First-principles data

| Formula | Symmetry | System | Theory | Remark | Result | measured |
|---|---|---|---|---|---|---|
| calcium titanium trioxide (CaTiO₃) | R3m | - | GW (G₀W₀@PBE) | - | calculated bandgap energy 4.14 eV | CaTiO3 (perovskite): band gap 3.5 eV (approximate value) |
| CaB2PtO6 | R-3 | +1.5% biaxial strain in the (10-10) plane, other dimensions held | PBE | doubtful | hole conductivity effective mass (directional harmonic mean) 2.519 m_0 | - |